Computed values

| Formula | System | Functional | Remark | on-site magnetic moment of W in the +1 charge state, integrated over the PAW sphere [Bohr magnetons] |
|---|---|---|---|---|
| cubic BN | W at an interstitial site | r²SCAN | the spin is unsure; a lower state may be missing | 0.54 |